Computed values

Crystal & Space group & System & Method & Remark & Result \\
\hline
Fe$_3$O$_4$ & Amm2, orthorhombic & copper incorporated on the iron sublattice (CuFe) (site 1 of 2), 1 in 18 & PBEsol & doubtful: the cell isn't fully relaxed & average DOS within approximately ±0.4 eV of the Fermi level 0.576 states/eV per atom; spin polarisation of the electronic states near the Fermi level 3.28 %; cell spin magnetic moment 3.305 μB; largest local spin magnetic moment μ$_{spin}$ 3.532 μB \\
NbNi$_2$ & Fd$\bar{3}$m, cubic & - & r²SCAN+rVV10 & - & average DOS within approximately ±0.4 eV of the Fermi level 1.373 states/eV per atom \\
AuCoF$_6$ & P$\bar{1}$, triclinic & - & rMS-RPBEl & - & hole effective mass (harmonic mean over directions) 2.910 m_e; largest local spin magnetic moment μ$_{spin}$ 3.082 μB \\
Hf4BiAsP2 & P-6m2 & - & r2SCAN & - & V/N 20 Å3/atom \\
Zn$_3$Al$_2$Sn$_3$N$_8$ & P$\bar{4}$, tetragonal & germanium incorporated on the aluminum sublattice (GeAl) (site 2 of 2), 1 in 4 & r2SCAN & - & calculated largest E$_g$ near the Fermi energy 0.876 eV; calculated E$_{LUMO}$ − E$_{HOMO}$ 0.000 eV \\
Rb2Ag2HfS4 & C222 & Sr substituting for Rb, 1 in 8 & LDA & doubtful & cell spin magnetic moment 0.000 μB; largest local spin magnetic moment μ$_{spin}$ 0.000 μB \\
MoIr$_2$Co & I4/mmm, tetragonal & (100) surface plane, 5.7 Å film & vdW-DF-cx & - & total magnetic moment per atom 0.3 μB per atom \\
ScAlGe & - & film, in (100) orientation,, about 8 Å thick (on the ordered crystal's own axes), with Ga for the outermost Al & HSE06 & - & calculated E$_g$ 0.0 eV \\
Mo$_2$RuNi & I4/mmm, tetragonal & (100) surface plane, 3.8 Å film & r2SCAN & - & surface energy γ 2.9 J m-2 \\
AuAgSn$_2$ & P2$_1$/m, monoclinic & - & PBEsol & - & average DOS within approximately ±0.2 eV of the Fermi level 0.409 states/eV per atom \\
CsHO & Pnma, orthorhombic & (100) surface plane, 4.4 Å film & LDA & - & electron affinity 1.1 eV \\
CuGeP$_2$ & - & film, in (110) orientation,, about 8 Å thick (on the ordered crystal's own axes), with As for the outermost P & PBEsol & - & mean nearest-neighbor separation 2.252 Å; out-of-plane distance between the outermost atoms 6.409 Å; substituent–host nearest-neighbor distance in the film 2.335 Å \\
Cu$_2$GeS$_3$ & Imm2, orthorhombic & sodium incorporated on the germanium sublattice (NaGe), 1 in 5 & SG4 & - & average DOS within approximately ±0.4 eV of the Fermi level 0.401 states/eV per atom \\
Ba$_2$ThS$_6$ & P4$_2$/nmc, tetragonal & (100) surface plane, 5.5 Å film & r²SCAN+SOC & - & valence band maximum below the vacuum level 4.7 eV \\
K2NaSbCl6 & R3 & neutral Vac_K (site 1 of 2), 30-atom cell & TASK & - & cell spin magnetic moment 1 μB; largest local spin magnetic moment μ$_{spin}$ 0.254 μB \\
ReSeTe & - & neutral tellurium-on-selenium antisite defect (TeSe) (site 2 of 2) in a sheet, 36-atom cell & r²SCAN+D3(BJ) & doubtful & valence band maximum below the vacuum level 5.0 eV \\
Ta$_5$Te$_2$ & - & isolated sheet & HSE06 & - & E$_{vac}$ − E$_F$ 3.8 eV \\
TaRhNi$_4$ & F$\bar{4}$3m, cubic & - & PBEsol & - & Poisson's ratio (Voigt–Reuss–Hill average) 0.294; speed of sound (longitudinal, polycrystalline) 5.946 km/s; polycrystalline transverse sound velocity 3.210 km/s; Debye temperature from elastic constants 468.5 K \\
MgZrPdAg & F$\bar{4}$3m, cubic & (110) surface plane, 18.6 Å film & LDA & - & average DOS within approximately ±0.2 eV of the Fermi level 0.695 states/eV per atom \\
Pd5In2Ge & Pbam & (100) surface, 8.4 Å film & v2-sregTM & - & E$_{vac}$ − E$_F$ 4.5 eV \\
Zr$_2$TiMnS$_6$ & R3, rhombohedral & cobalt incorporated on the manganese sublattice (CoMn), 1 in 4 & PBEsol & - & a 6.126 Å; c-axis length 17.35 Å; mean dopant-site bond length (CN = 6) 2.430 Å; relative change in volume per atom -0.851 % \\
TiNbWN$_3$ & P$\bar{6}$, hexagonal & neutral vacancy on the tungsten sublattice (VW), 36-atom cell & MVS & doubtful: the average over energy may be far from the value at the Fermi level itself, and can even change the other way & average DOS within approximately ±0.4 eV of the Fermi level 0.156 states/eV per atom \\
Mo2Ga2C & P63/mmc & Si substituting for Ga, 1 in 16 & r2SCAN & doubtful & energy of substitution 0.0 eV \\
ordered Ga$_{0.8}$Al$_{0.2}$P$_{0.2}$Sb$_{0.8}$ & R3m, rhombohedral & (11$\bar{2}$0) surface plane, 8.5 Å film & LDA & - & calculated E$_g$ 0.7 eV \\